First-principles data

Compound  Space group  Case  Functional  Remark  Surface energy σ [J m-2]
BaZrO3  R-3c  (11-20) surface, 5.9 Å film  rigid-ion Morse (force field)  doubtful  1.93
BaCaPt(100) surface  P4/nmm, No. 129  d_slab = 9.4 Å  r2SCAN+rVV10  -  0.54
Fe₂Ir(100) surface  C2/m, No. 12  d_slab = 12.5 Å  PBEsol  -  2.99
BaFeP(101) surface  P4/nmm, No. 129  d_slab = 10.6 Å  PBEsol  -  1.00
Cs₂AgGaCl₆(110) surface  Fm3̄m, No. 225  d_slab = 14.3 Å  HSE06  -  0.15
NbCoP(101̄0) surface  P6̄2m, No. 189  d_slab = 10.4 Å  PET-OMat-S (machine-learned potential)  -  2.27
PdTe  R3m  (11-20) surface, 5.5 Å film  vdW-DF-cx  doubtful: it includes the strain energy of another functional's geometry  0.70
HfNiSi₂(100) surface  P4/nmm, No. 129  d_slab = 14.6 Å  PET-OMat-S (machine-learned potential)  -  1.87